ScTi4N5 (space group I4/m), (310) surface by DFT-r2SCAN → surface energy 1.46 J/m^2
cobalt triantimonide (space group Im-3, #204), (301) slab, nonmagnetic calculation by r2SCAN+rVV10 (remark: may be polar) → surface energy 1.25 J/m^2